Computed values

r²SCAN+rVV10 predicts that Sb3AsS6(0001) (R3m, No. 160) has an electron affinity at the semilocal level of 5.19 eV and an E_vac − E_VBM (semilocal DFT) of 5.61 eV.